Calculated properties

HSE06 gives an O vacancy with added 2 F near the interface of monoclinic HfO2(001) on amorphous SiO2 (0.8 Å into the monoclinic HfO2 from interface 2) (remark: one site in one model; not checked against measurements) an energy required to remove 2 F as free atoms, with the charge staying at 0 of 12.71 eV and a binding energy (positive if bound) relative to 2 free F atoms (Fermi level at the CBM of monoclinic HfO2) of 12.45 eV.